| Crystal | System | Method | Remark | ΔE_ads of the pre-reaction complex (negative when bound) [eV] | Reaction energy after byproduct desorption, relative to the separated reactants [eV] | Reaction energy from separated reactants to separated products at the most favorable site found [eV] | Reaction energy from isolated reactants to adsorbed products (before desorption) [eV] | Desorption energy of the gaseous byproduct [eV] |
|---|---|---|---|---|---|---|---|---|
| low-cristobalite SiO₂(101) carrying 4.9 single (Q³) SiOH groups per 100 Å² | reaction O-SiH3* + MeNH2 → O-SiH2(NHMe)* + H2 (co-reactant's ligand exchange; following O-H* + SiH3(NiPr2) → O-SiH3* + HNiPr2; the grafted Si is bonded to one O of the surface), simulation box cross-sectional area: 1.63 nm2 | rev-vdW-DF2//r2SCAN+rVV10 | not checked against measurements | -0.89 | -0.83 | -0.97 | -0.89 | 0.06 |